Task: estimate the hybrid DFT (HSE06) result for AgAuBi2Sr2 (space group P-4m2, tetragonal) (-2% uniaxial strain parallel to [100]).
Answer: energy relative to the unstrained cell 1.887 meV/atom and uniaxial stress, positive in tension -1.016 GPa